DFT results

- BiNbO4 (P-1), interstitial Bi, in the growth that favours it most: r2SCAN with HSE06 band edges (remark: further charges may be stable) formation energy for EF in the middle of the band gap 2.37 eV
- LiTaO3 (Pnma), Mg on Li's site, in the growth that favours it most: r2SCAN with HSE06 band edges (remark: further charges may be stable) formation energy for EF in the middle of the band gap -1.36 eV